DFT results

Calculations on Ag2Nb4O11 in C2/m with rev-vdW-DF2 (remark: doubtful) yield a hole eff. mass (directional harmonic avg.) of 2.919 m₀.

With WC, we obtain for B1 CaS ((001)-plane biaxial strain: +0.75%) a hole eff. mass (directional harmonic avg.) of 0.491 m₀.